Simulation summary

CdZn4S3Se2 in I-4m2; PET-OMat-S (machine-learned potential) (remark: without LO-TO splitting); highest zone-center phonon frequency: 303 cm-1
rhombohedral stannic sulfide in #166, 2D sheet, 2L; PBEsol+D3(BJ); ionization energy: 6.8 eV; vs measured: SnS2 (P-3m1): ionisation energy 6.44 eV (single crystal, 300 K, slight surface contamination, possible band bending, XPS)
RhPd5 in P4/mmm, (101) surface, 10.6 Å film; r2SCAN; mean distance to the nearest neighbour: 2.670 Å; distance between the film's outermost nuclei: 9.729 Å; shortest distance between two atoms: 2.628 Å
tetragonal Nb3Au2 in #139, substitutional Y on the Au site, substituted fraction x = 1/10; HSE06; substitution energy: 0.8 eV
tetragonal MnRu5Al4(110) in #123, 4.2 Å thick; PBEsol; net magnetic moment: 0.4 μB/atom
rhombohedral Cs3Rb2CuSb2(10-10) in #166, 9.0 Å thick; PBEsol; theoretical band gap: 0.0 eV
orthorhombic CrMn2InN in #65, neutral Mn antisite on the Cr site, 30-atom host supercell; PBEsol (remark: doubtful); mean outward shift of the defect site's first shell of neighbours: -0.003 Å; largest shift of a host atom: 0.025 Å
orthorhombic Cs2AgNbSe4 in #70, substitutional Ti on the Nb site, substituted fraction x = 1/4; r2SCAN+D3(BJ)-ATM; largest spin moment on one atom: 0.111 μB
trigonal MnPdPtO6 in #149; PBEsol+SOC; largest spin moment on one atom: 2.737 μB; largest orbital moment on one atom, in size: 0.020 μB
rhombohedral Sc3VO6 in #148, substitutional Hf on the vanadium site (site 2 of 2), substituted fraction x = 1/4; r2SCAN (remark: doubtful: two programs disagree under PBEsol); substitution energy: -2.3 eV
orthorhombic gallium orthovanadate(110) in #63, 13.8 Å thick; r2SCAN+rVV10; surface energy: 2.4 J/m2
Co6PdNi in P3m1; HSEsol; theoretical band gap: 0.0 eV